When the Ir(111)/trigonal SiO2(10-11) contact, coincidence cell 3 is calculated with r2SCAN+rVV10 with HSE06 band edges (remark: this method failed a lab check: a barrier's change between two metals on one substrate), the n-type Schottky barrier height is 4.07 eV and the p-type Schottky barrier height is 3.79 eV. When a KCl(100)/SnTe(100) junction, coincidence cell 2 is calculated with r2SCAN+rVV10 with HSE06 band edges, the valence band step from SnTe to KCl is -3.59 eV and the conduction band step from SnTe to KCl is 2.75 eV. We ran r2SCAN+rVV10 on BiOBr(001) on top of NaYS2(10-14) and found that its work per unit area to separate the interface into two free surfaces is 0.445 J m-2, its closest atomic contact across the interface is 2.97 Å and its interface dipole is 0.0418 eV. When Fm-3m Cu(111) on C2/c Li3TaO4(001) is calculated with r2SCAN+rVV10, the closest atomic contact across the interface is 2.11 Å and the interface dipole is 1.20 eV. When Ru(0001) on top of YCu5(0001), coincidence cell 3 is calculated with r2SCAN+rVV10, the work per unit area to separate the interface into two free surfaces is 4.01 J m-2, the closest atomic contact across the interface is 2.40 Å and the CPD is 0.910 eV. We ran r2SCAN+rVV10 on Fm-3m SrO(100) on R-3m RbHoS2(10-14) and found that its work per unit area to separate the interface into two free surfaces is 0.583 J m-2, its closest atomic contact across the interface is 2.16 Å and its interface dipole is -1.22 eV. We ran r2SCAN+rVV10 on Ca(100) on top of Y3Ge5(011) and found that its work per unit area to separate the interface into two free surfaces is 2.07 J m-2, its closest atomic contact across the interface is 2.93 Å and its CPD is -1.57 eV. When HfRuRhIn (space group F-43m) is calculated with DFT-r2SCAN, the ΔHf is -0.74 eV atom⁻¹. We ran r2SCAN+rVV10 on LiPb(11-20) on top of LiF(100), coincidence cell 2 and found that its closest atomic contact across the interface is 1.88 Å and its interface dipole is 1.08 eV. When Lu2Zr2Cu2O (space group I4/mmm) is calculated with DFT-r2SCAN, the magnetization M is 0.00 Bohr magnetons per atom. We ran DFT-r2SCAN on ZrW2AlC2 (space group P63/mmc) and found that its magnetization M is 0.00 Bohr magnetons per atom. We ran r2SCAN+rVV10 with HSE06 band edges on a CaO(100)/hexagonal GaN(11-20) junction and found that its valence band step from GaN to CaO is -0.672 eV and its conduction band step from GaN to CaO is 1.44 eV. Experiment gives the interface of GaN with CaO a valence band offset of 1 eV (GaN's edge is the higher, film, XPS) and a conduction band offset of 2.5 eV (CaO's edge is the higher, film, XPS). When Zr2BeB3 (space group P6/mmm) is calculated with DFT-r2SCAN, the magnetization M is 0.00 Bohr magnetons per atom. We ran r2SCAN+rVV10 on Fm-3m BaO(100) on Immm Rb2PtS2(001) and found that its work per unit area to separate the interface into two free surfaces is 0.378 J m-2, its closest atomic contact across the interface is 2.70 Å and its interface dipole is 1.28 eV. When ScB2(0001) on top of 4H SiC(0001)A, coincidence cell 2 is calculated with r2SCAN+rVV10, the closest atomic contact across the interface is 1.44 Å and the interface dipole is -0.414 eV. When NdMg3Pt2 (space group P6/mmm) is calculated with DFT-r2SCAN, the ΔHf is -0.77 eV atom⁻¹.